Simulation summary

formula & symmetry & case & functional & remark & result \\
\hline
surface-hydroxylated m-HfO$_2$(-111) (2.3 OH_t and 2.3 OH_br per nm²) & - & C atom (in C5H13O2Si; bonded to 2 H, C and Si) of the adsorbed product of the step O-H* + Si(nPr)(OMe)3 → O-Si(nPr)(OMe)2* + MeOH, adsorbate coverage of 0.76 per nm² & PBEsol ΔSCF on r2SCAN+rVV10 geometries & not checked against measurements; the product may have lower forms & core-level C 1s binding-energy shift (relative to C bonded to 2 H, C and Si in gaseous Si(nPr)(OMe)3) -0.99 eV \\
the aqueous cleavage of the Ge-Ge bond of GeH2(GeH3)-GeH3 (a cluster model of germanium) by water (helped by F⁻) & - & 3 further explicit waters, etchant at 1 mol/L, direct path with no adduct & ωB97M-V/SMD//B3LYP-D4 & this method missed its lab check; the change with temperature is unreliable; ωB97M-V's barriers for Ge and SiGe are far above those from measured etch rates & effective activation Gibbs energy at 80 °C (maximum rise above the lowest preceding minimum, reactants included) 161.0 kJ mol⁻¹; log10(k$_{Eyring}$/s⁻¹) per bond at 80 °C with 1 mol/L etchant -10.9 \\
t-ZrO$_2$ (space group P42/nmc) co-doped with 6.25% Al and 3.12% Si on cation sites plus 1.56% compensating V_O per O site & - & no applied stress, one SQS realization with cell contents Zr$_{29}$Al$_2$SiO$_{63}$ & r2SCAN+rVV10 & not checked against measurements; the tetragonal cell is distorted, and is tetragonal only on average; the cell is held, and may deform if free & average high-frequency dielectric constant ε$_∞$ 4.90 \\
bixbyite indium oxide & - & interstitial Cl atom (Cl$_\text{i}$), Δμ$_i$ = 0 for all elements, relative to the elemental phases & rev-vdW-DF2 with HSE06 band edges & a lower state may be missing; not checked against measurements & energy of defect formation with the Fermi level at the gap centre 3.16 eV; favored charge state for the Fermi level at the gap center 1 e \\
Ir(111) with 8.8 F/nm² on the terrace & - & etch step *IrF4 + *F → IrF5(g) (the Ir is an adatom, and takes F from the terrace), in-plane supercell area: 1.02 nm2 & r2SCAN+rVV10 & not checked against measurements; its electronic state is in doubt; the open-shell product is less sure & overall activation energy with desorption included, taken as the largest climb from any state to a later one 4.09 eV \\
[Pb(H$_2$O)$_6$]²⁺ + C$_3$H$_2$O$_4$²⁻ = [Pb(C$_3$H$_2$O$_4$)(H$_2$O)$_3$] + 3 H$_2$O (aqueous) & - & ligand, in any protonation state: malonate & DLPNO-CCSD(T)/CBS//B3LYP-D4 plus ωB97M-V/SMD solvation with no outer waters & the same calculation in ωB97M-V/SMD missed its lab check; the method's mean absolute error on like measurements is 9.5 log units & common logarithm of the equilibrium binding constant at 25 °C 13.3 \\
trinickel silicide & Pm-3m, No. 221 & bound F–vacancy pair, with the vacancy on the Ni site,, F coordinated by 1 Si and 2 Ni & RPBE on rescaled r2SCAN geometries & not checked against measurements & vacancy trapping energy of interstitial fluorine neglecting zero-point energy (positive when trapping is favorable) 2.13 eV; trapping energy of interstitial fluorine at the vacancy (positive if trapping is favourable, including r2SCAN zero-point energy) 2.15 eV \\
amorphous In-Ga-Zn oxide (In:Ga:Zn = 5:1:6) & - & O atom (neighbours Zn at 1.92 Å (which has 4 O), In at 2.15 Å (5 O), In at 2.25 Å (6 O), In at 2.33 Å (6 O)), defect-free, quenched sample 4 & r2SCAN & not checked against measurements; a learned potential made the glass & O 1s BE shift (initial state only) vs. mean O BE of the defect-free film 0.19 eV \\
borophosphosilicate glass with three B and two P to 14 Si (modelled as Si28B6P4O75) & - & reaction P-O + H2O → P-OH + H-O of one molecule with one P-O bond, mean over 3 typical bonds & PBE0-D3(BJ) on r2SCAN+rVV10 geometries & barely checked against measurements; the glass is a bond-switching model; probably about 0.2 eV too low, to judge by coupled cluster on molecules; the H passes by way of another atom; includes the molecule's move from another atom, where it may react more easily; at some sites a higher saddle may lie on the way & reaction barrier measured from the molecule's most stable state beside the bond 1.97 eV \\
ZnO (space group P6_3mc) doped with 5.9×10²⁰ cm⁻³ of Ga replacing 1.39% of the Zn atoms & - & neutral dopants in a periodic supercell, undoped r2SCAN lattice parameters, without SOC & TASK on r2SCAN geometries & the same calculation in HSE06 missed its lab check & Fermi energy referenced to the VBM 2.807 eV; blue shift of the absorption edge 0.834 eV; m*$_{opt}$ (electrons) 0.397 m_0; plasma energy E$_p$ without background dielectric screening 1.43 eV \\
a-InGaZnO$_4$ (cooling rate 270 K/ps) & - & O atom (bonded to 2 Ga and 1 Zn; 3.09 Å from the defect) at an O vacancy holding one H (charge +1; as H on metal; the missing O was bonded to 2 In, 1 Ga and 1 Zn; nearest metals Ga at 1.8 Å, Zn at 2.2 Å, In at 2.6 Å, In at 2.8 Å and Ga at 3.3 Å) & HSE06 on r2SCAN geometries & such values missed their lab check; a learned potential made the glass & oxygen-17 quadrupolar coupling C_Q 5.31 MHz \\
zircon-type hafnium silicate & - & interstitial Na atom (Na$_\text{i}$), in the energetically most favorable arrangement on its migration route & HSE06 & not checked against measurements & relaxation volume for q = +1, E$_F$ at the VBM 8.1 Å3; relaxation volume of the defect with charge +1, electron chemical potential at the CBM 12.1 Å3 \\
gas-phase reaction Nb(NMe2)5 → NbH(NMe2)4 + MeN=CH2 & - & - & transition-state theory on ωB97M(2)//PBE0-D3(BJ) & not checked against measurements; the saddle lies below the separated products & log10[k∞(200 °C)/s⁻¹] -3.4; log10[k∞(300 °C)/s⁻¹] -0.5; log10[k∞(400 °C)/s⁻¹] 1.6 \\
clean W(110) vs. a-Si$_3$N$_4$, σ(NH$_2$) = 4.3 nm⁻², σ(NH) = 4.3 nm⁻² & - & initial uptake of tetrakis(dimethylamido)hafnium after the inhibitor benzotriazole (100 Pa; a layer with a one-molecule gap in each cell wherever it stays), gas-phase precursor at a pressure of 10 Pa & transition-state theory on r2SCAN+rVV10 (no better than guessing on published processes) & this method missed its lab check on sticking probabilities; first steps on ideal surfaces, not a film's selectivity; one patch of a glass that a learned potential made; the slab has a lower form; this approach missed its lab check on selectivity; uptake on Si3N4 may be too low; uptake on W(110) may be too high & lg of the substrate-to-substrate uptake rate ratio, W(110) divided by Si$_3$N$_4$, T = 150 °C 17.2; lg of the substrate-to-substrate uptake rate ratio, W(110) divided by Si$_3$N$_4$, T = 250 °C 16.0; lg of the substrate-to-substrate uptake rate ratio, W(110) divided by Si$_3$N$_4$, T = 350 °C 15.1 \\
diamond cubic Si & Fd-3m & Ta on Si's site, charge -1, 2 unpaired electrons, no free-carrier scattering, 1e20 defects/cm³ & r2SCAN + T-matrix and Boltzmann transport & this method missed its lab check on dopants that give free carriers; leaves out scattering by the defect's spin or reorientation & average phonon-defect relaxation rate 1/τ at 1 THz, force-constant change only 0.18 ns⁻¹; average phonon-defect relaxation rate 1/τ at 1.5 THz, force-constant change only 0.96 ns⁻¹; average phonon-defect relaxation rate 1/τ at 2 THz, force-constant change only 3.5 ns⁻¹; average phonon-defect relaxation rate 1/τ at 3 THz, force-constant change only 38 ns⁻¹; average phonon-defect relaxation rate 1/τ at 4 THz, force-constant change only 210 ns⁻¹; average phonon-defect relaxation rate 1/τ at 6 THz, force-constant change only 100 ns⁻¹ \\
the gas-phase reaction Cd(NEt2)2 → CdH(NEt2) + EtN=CHMe & - & - & transition-state theory on r2SCAN-D4//PBE0-D3(BJ) & not checked against measurements & log10[k∞(200 °C)/s⁻¹] -5.2; log10[k∞(300 °C)/s⁻¹] -1.9; log10[k∞(400 °C)/s⁻¹] 0.3 \\
WF$_3$Cl$_2$⁺ formation from gas-phase WF$_4$Cl$_2$ (e⁻ + WF$_4$Cl$_2$ → WF$_3$Cl$_2$⁺ + F + 2e⁻) & - & - & B2GP-PLYP-D3(BJ)//ωB97X-D3(BJ) & not checked against measurements & thermodynamic threshold energy at 0 K 13.06 eV \\
one As atom filling a single Al vacancy in the top atomic layer of the Al-terminated (100) facet of RuAl & - & - & RPBE on rescaled rev-vdW-DF2 geometries & the same calculation in rev-vdW-DF2 missed its lab check on pure metals & E$_{form}$(As_Al) with respect to AsH$_3$(g) − 3/2 H$_2$(g) and solid Al -0.27 eV; segregation energy E$_{seg}$ with respect to the same type of site at a depth of 5.8 Å (negative if this site is favoured) -0.58 eV \\
O-vacancy defect near the interface of an amorphous Al$_2$O$_3$ film on amorphous InGaZn$_4$O$_7$ & - & 1.4 Å into the amorphous InGaZn4O7 from interface 2, total charge 0, reaction: the O vacancy + H2 → 2 H on its cations & r2SCAN & one path at one site in one model; not checked against measurements & activation energy of the reverse reaction 1.22 eV \\
gaseous Rh(CH2CHCH2)(CO) & - & - & ωB97X-D3(BJ) & - & molecular dipole moment 1.87 D \\
gas-phase reaction LaCl2(OH) → LaCl2 + OH & - & - & r2SCAN-D4//PBE0-D3(BJ) & not checked against measurements & bond strength as the dissociation enthalpy at T = 298 K 526.3 kJ mol⁻¹ \\
amorphous In-Ga-Zn oxide (In:Ga:Zn = 2:2:1) & - & O atom (bonded to 2 In, 1 Ga and 1 Zn; 3.96 Å from the defect) at interstitial H (charge -1; as H on metal; nearest metals In at 1.7 Å, Ga at 2.5 Å, Ga at 2.6 Å, Zn at 3.2 Å and Ga at 3.3 Å) & r2SCAN & not checked against measurements; a learned potential made the glass; usually not the lowest form at this charge; includes a lasting rearrangement of the glass; without the cell's charged background, about 0.2 eV higher per unit of positive charge; with the core hole its sign may differ & O 1s BE shift (initial state only) vs. mean O BE of the defect-free film -0.22 eV; initial-state O 1s core-level binding energy shift relative to the same atom in the defect-free structure -0.01 eV \\
gas-phase reaction AlH2(CH3O) → AlH2 + CH3O & - & - & r2SCAN-D4//PBE0-D3(BJ) & not checked against measurements & 298 K enthalpy of reaction 452.5 kJ mol⁻¹ \\
aqueous [SnCl2(H2O)2] & - & seesaw, singlet & ωB97M-V/SMD//B3LYP-D4 with no outer waters & - & WBI_min(Sn–Cl) 0.67; largest WBI among the Sn–Cl bonds 0.68; tin–water Wiberg bond order (WBO) 0.20 \\
amorphous SiO2 with 4.1 OH per nm² & - & reaction O-H* + Ru(EtCp)(NC4H4) → O-Ru(EtCp)* + pyrrole (Ru(EtCp)(NC4H4) = (ethylcyclopentadienyl)(pyrrolyl)ruthenium) at a full inhibitor layer of bis(dimethylamino)dimethylsilane (bound by SiMe2(NMe2)2 + H* → SiC4H12N* + C2H7N; 2.1 per nm²), 1.45 nm² cell, gas at 10 Pa & transition-state theory on optB88-vdW//r2SCAN+rVV10 & not checked against measurements; no saddle was found; one patch of a glass that a learned potential made; the products lie above the transition state; the slab has a lower form; with estimated vibrations & log10 of the reaction probability at 250 °C -10.0 \\
gas-phase reaction VF → V + F & - & - & PBE0-D3(BJ) & a ground state's spin is unsure & bond strength as the dissociation enthalpy at T = 298 K 576.0 kJ mol⁻¹; reaction entropy at 298 K and 1 bar 98 J/(mol K) \\
tetragonal (P42/nmc) HfO2 with Gd on 12.5% of the cation sites, Ti on 6.25% of the cation sites and compensating vacancies on 3.12% of the O sites & - & stress-free, one quasi-random Hf26Gd4Ti2O62 cell & PBEsol & not checked against measurements; the tetragonal cell is distorted, and is tetragonal only on average; nearer to cubic than to tetragonal & shortest lattice parameter of the pseudocubic cell 5.101 Å; intermediate axis length of the pseudocubic unit cell 5.110 Å; maximum pseudocubic lattice parameter 5.126 Å \\
N occupying the oxygen site in amorphous 2:1:1 In-Ga-Zn oxide & - & O site with d(O–Ga) = 1.84 Å, d(O–Zn) = 1.86 Å, d(O–In) = 2.14 Å in the defect-free cell & HISS & a learned potential made the glass; not checked against measurements, and a related check on crystals missed; a single hole may be bound too weakly; one site in one model; includes a lasting rearrangement of the glass & defect correlation energy U_eff -0.66 eV \\
tetragonal P42/nmc ZrO$_2$ with In substituting 6.25% of the cation sites and charge-compensating vacancies on 1.56% of the O sites & - & no applied stress, one SQS realization with cell contents Zr$_{30}$In$_2$O$_{63}$ & r2SCAN+rVV10 & - & density 6.137 g/cm³; effective frequency of the polar lattice vibrations 211 cm-1 \\
Ca-substituted Pbca Hf$_{0.5}$Zr$_{0.5}$O$_2$ (antipolar orthorhombic), Ca/(all cations) = 3.12%, compensating O vacancy site fraction = 1.56% & - & lattice-matched to the polar phase's (001) plane under +1% biaxial strain, own minimum-energy orientation, cation disorder from a single Zr$_{16}$Hf$_{15}$CaO$_{63}$ SQS & HSE06 on r2SCAN+rVV10 geometries & not checked against measurements & calculated band gap (counting any defect levels) 5.48 eV \\
shorted parallel-plate capacitor made of (0001)-oriented WZ AlN and (001)-oriented, silicon-terminated NiSi$_2$ electrodes & - & 8 cation planes thick, fluorite-type NiSi2 strained to fit the film, abrupt single-domain model, planes counted from the interface that the polarization points away from & r2SCAN+rVV10 & not checked against measurements; an electrode reconstructed & layer-averaged cation Bader charge (cation layer 1) 2.39 e; layer-averaged cation Bader charge (cation layer 2) 2.39 e; layer-averaged cation Bader charge (cation layer 3) 2.40 e; layer-averaged cation Bader charge (cation layer 4) 2.40 e; layer-averaged cation Bader charge (cation layer 5) 2.40 e; layer-averaged cation Bader charge (cation layer 6) 2.40 e \\
HfZrO4 & P-1 & N on O's site, an ordered alloy, on the 2i site with 1 Hf + 2 Zr + 1 O neighbours at a mean 2.20 Å & HSE06 & a charge may not be stable; the host's gap may be too narrow; not checked against measurements & (2+/+) defect level above the top of the valence band 1.82 eV; (2+/+) defect level below the bottom of the conduction band 3.62 eV; (+/0) defect level above the top of the valence band 1.94 eV; (+/0) defect level below the bottom of the conduction band 3.51 eV; (0/−) defect level above the top of the valence band 2.07 eV; (0/−) defect level below the bottom of the conduction band 3.38 eV \\